Simulation summary

We ran HSE06 ΔSCF on r2SCAN+rVV10 geometries on a surface Al atom (bonded to 3 N, and to N of the adsorbate; level with the adsorbate-free surface's top heavy atom; one of 3 alike) beside the adsorbed product of the step Hf(NMe2)4 → Hf(NMe2)3* + NMe2* on clean AlN(10-10) slab (at a coverage of 1.08/nm²) (remark: its lab check passed, but had no case like this; the product may have lower forms) and found that its Al 2p3/2 chemical shift referenced to the substrate's own Al 2p3/2 line is 0.45 eV.